First-principles data

With HISS, we obtain for the (100) surface of Ti6RhCu (space group I4/mmm) (8.5 Å film) (remark: doubtful: it includes the strain energy of another functional's geometry) a surface formation energy of 2.02 J m-2.
Calculations on MgLaZn2In intermetallic (space group F222, #22) with r2SCAN yield an atomic volume of 22.5 Å³ per atom.
Calculations on the (110) surface of ThSi2-type YSi2 (space group I41/amd) (11.1 Å film) with PBEsol yield a work function Φ of 3.90 eV. As measured, YSi2 (phase not stated) has a work function of 3.26 eV.
Calculations on the strontium germanide SrGe2 (space group Pnma, #62) with HSE06 (remark: doubtful: it includes the strain energy of another functional's geometry) yield an E_f of -0.49 eV per atom.
With HSE12s, we obtain for Rb5H3Cl2 (space group C2/m) an electron effective mass m* of 0.69 m₀.
With HSE06, we obtain for the ordered Sn0.5Ge0.5O2(110) surface (space group I41md, #109) (9.2 Å film) a VBM depth below vacuum of 9.30 eV.
Calculations on gamma′-Fe3PtN with PET-OMat-S (machine-learned potential) yield an aggregate compressional wave velocity VP of 4.851 km s⁻¹, a vt (polycrystal) of 2.356 km s⁻¹ and a Debye temperature from elastic constants of 349.1 K.
With PBEsol, we obtain for a (001)-oriented slab of AuBi intermetallic (about 12 Å thick, with Cu for the outermost Au) an avg. NN distance rNN of 2.653 Å, a thickness between the outermost atoms of 8.757 Å and a separation between a replacement atom and the closest atom in the rest of the thin film of 2.662 Å.
With r2SCAN+SOC, we obtain for a Hf_i^0 center in Hf3B2Bi (space group P63/mmc, #194) (36-atom cell, from the pure elements) (remark: doubtful: it includes the strain energy of another functional's geometry) a formation enthalpy of 5.28 eV.
With SevenNet-0+D3(BJ) (machine-learned potential), we obtain for the calcium bismuth sulfide CaBi2S4 (space group R-3m, #166) an E_f of -0.99 eV per atom.
With r2SCAN+rVV10, we obtain for the GaAl4As2Sb3(010) surface (space group Cm, #8) (4.2 Å film) a conduction band minimum below the vacuum level of 3.71 eV.
Calculations on Ba4Rh2AgAuN2 (space group I4/mmm, #139) with HSE06 yield a DOS within ~0.4 eV of EF of 0.343 states/eV per atom, a polycrystalline shear modulus in the Voigt-Reuss-Hill approximation of 29.38 GPa, a Young's modulus E in the Hill approximation of 75.88 GPa, a maximum phonon frequency at Γ (simulation cell) of 747.3 1/cm, an E_mix (ref. Ba2RhAgN and Ba2RhAuN, both P4/mmm) of -0.121 meV/atom and a ν (Hill average) of 0.291.